* the reaction IrO(hfac)* → Ir(hfac)* + O* on Ir(211), hfac: hexafluoroacetylacetonate: rev-vdW-DF2 d(Ir–O) at the transition state for the bond being cleaved 2.35 Å, ν‡ (magnitude of the imaginary frequency, fixed slab) 134 cm-1, net Bader charge of the adsorbate at the transition state -1.27 e, zero-point energy correction to the forward activation energy -0.01 eV